Compound & Symmetry & Functional & Bulk modulus [GPa] \\
\hline
Mn$_6$Nb$_4$SiGe & P$\bar{3}$m1 & DFT-r2SCAN & 153 \\
Ni2CuAl & Pmmm & DFT-PBEsol & 184 \\
Ga$_3$CuAu$_4$La$_2$ & P$\bar{4}$m2 & DFT-HSE06 & 97 \\
Zn$_3$Hg$_2$Se$_5$ & Imm2 & SevenNet-0 (machine-learned potential) & 49 \\
RaPbTeO6 & P312 & PET-MAD-S 1.6 (machine-learned potential) & 76 \\
Bi$_4$CuAu$_5$ & I4 & MACE-MPA-0 (machine-learned potential) & 74 \\
Ni$_6$Pd & R$\bar{3}$m & MEAM (force field) & 188 \\
Ta3Nb3Mo2 & R-3m & DFT-PBEsol & 214 \\
Bi4S5Se & C2/m & DFT-PBEsol & 27 \\
SnGe$_4$Se$_4$Te & R3m & PET-MAD-S 1.6 (machine-learned potential) & 29 \\
Mo2W2PdPt7 & Pmm2 & PET-OMat-S (machine-learned potential) & 264 \\
Ag$_2$CsBr$_2$Cl & Ama2 & SevenNet-l3i5 (machine-learned potential) & 9 \\
AlFe$_2$Hf & P4/mmm & SevenNet-0 (machine-learned potential) & 141 \\
Al$_2$AsSb & R$\bar{3}$m & DFT-PBEsol & 77 \\
NiCoB & Fdd2 & PET-OMat-S (machine-learned potential) & 224 \\
CuPt$_5$W$_4$ & P4/mmm & MACE-MPA-0 (machine-learned potential) & 264 \\